First-principles data

- CuAl2 (copper dialuminide) in I4/mcm, Ni randomly substituted for Cu, 74% of Cu sites, equivalent to 24.8 per 100 total lattice sites, no thermal vibrations, isotropic average: PBEsol + Kubo-Greenwood (remark: the extrapolation to zero broadening is over 20% unsure; may be somewhat high, as the method gives the perfect crystal a resistivity too) ρ_0 4.6 uOhm cm, ρ_res/c (c = defect concentration) 0.19 μΩ cm per % of sites
- amorphous In-Zn oxide (In:Zn = 1:2), O atom (bonded to 2 In and 2 Zn; 1.99 Å from the defect) at interstitial H (charge -1; as a hydroxyl; nearest metals Zn at 2.5 Å, Zn at 2.6 Å, Zn at 2.6 Å, In at 2.7 Å and In at 2.7 Å): LAK on r2SCAN geometries (remark: such values missed their lab check; a learned potential made the glass; it may ionize in a larger cell; metals trap two of the electrons, and in HSE06 such forms are almost never as stable as charge +1; includes a lasting rearrangement of the glass) ¹⁷O quadrupolar coupling constant C_Q 2.39 MHz
- α-Al2O3(0001) hydroxylated to 15.3 bridging OH/nm², reaction O-AlH2(NMe3)* + H2O → O-AlH(OH)(NMe3)* + H2 (co-reactant's ligand exchange; following O-H* + AlH3(NMe3) → O-AlH2(NMe3)* + H2; the grafted Al is bonded to one O and one OH of the surface), cell area 1.37 nm²: HSE06-D3(BJ)//r2SCAN+rVV10 (remark: not checked against measurements) binding energy of the reactant to the surface (negative if bound) -0.65 eV, net energy change from isolated reactants to isolated products -1.07 eV, net energy change from isolated reactants to isolated products at the most favorable site examined -1.20 eV, reaction energy from isolated reactants to adsorbed products (before desorption) -1.19 eV, energy cost of releasing the product molecule from the surface into the gas phase 0.13 eV
- Si0.5Ge0.5(100)-(2×1), with one H on each dimer atom, etch step (*Ge)(*Si)(*SiH)GeH + H2O(g) → (*Si)(*SiH)GeH(OH) + *GeH (H2O breaking the Ge-Ge back bond), at the Ge that starts bonded to H at 1.54, Si at 2.40, Si at 2.46 and Ge at 2.44 Å, whose 2.44 Å bond breaks, 1.22 nm² cell: HSE06-D3(BJ)//r2SCAN+rVV10 (remark: r2SCAN+rVV10 missed its lab check on barriers; one random arrangement of the alloy) activation energy E_a with respect to the adsorbed reactant state 1.90 eV, relative TS energy (separated reactants = 0) 1.67 eV, E_a (reverse) 0.71 eV, ΔE‡_overall (maximum of E_j − E_i with state j after state i) 1.90 eV
- In_Hf point defect close to the interface of amorphous HfO2 on amorphous InGaZn4O7, interface 2, depth 6.0 Å into a-HfO2, 6 oxygen neighbors: HSE06 hybrid DFT (remark: one site in one model; involves a charge at which the stack's own anions bond to each other; this method missed its lab check) effective correlation energy U_eff at charge state 0 -0.79 eV
- aqueous-phase Si–O bond scission in the SiO2 cluster model Si(OSiH3)2(OH)-OSiH3 by HF in the presence of HCl, associative mechanism, 3 additional explicit waters, preformed etchant complex at 1 mol/L: ωB97M-V/C-PCM//B3LYP-D4 (remark: this method missed its lab check) second-intermediate free energy referenced to the free reactants (adduct, 25 °C) 61.6 kJ mol⁻¹, ΔG(TS3, H transfer) vs. separated reactants at 25 °C 62.0 kJ mol⁻¹
- oxidation of the Si-Si bond of SiH2(OH)-SiH3 (Si cluster model) by H2O2(aq) with F⁻(aq), 3 more explicit waters, c(etchant) = 1 mol/L, etchant preassembled, oxidation in multiple steps: DLPNO-CCSD(T)/CBS//B3LYP-D4 plus ωB97M-V/SMD solvation (remark: this method missed its lab check) effective activation Gibbs energy at 25 °C (maximum rise above the lowest preceding minimum, reactants included) 58.4 kJ mol⁻¹, log10 of the Eyring rate constant per bond (s⁻¹) at 25 °C and 1 M preassociated etchant 2.6
- amorphous InGaZnO_x (In/Ga/Zn molar ratio 3/2/1), In atom (with a share of the trapped electrons; neighbours O at 2.08, 2.13 and 2.18 Å; nearest metal In at 2.92 Å; 1.67 Å from the defect) at an O vacancy (charge 0; the missing O was bonded to 4 In; nearest metals In at 1.7 Å, In at 2.1 Å, In at 2.1 Å, In at 2.3 Å and Ga at 3.3 Å): LAK ΔSCF on r2SCAN geometries (remark: not checked against measurements; a learned potential made the glass) In 3d XPS binding energy shift vs. the mean over In atoms in the defect-free film -0.35 eV